DFT results

Crystal  Space group  Method  Calculated band-gap energy [eV]
Ca7BeTi8Te8O48  P312  HSEsol  4.31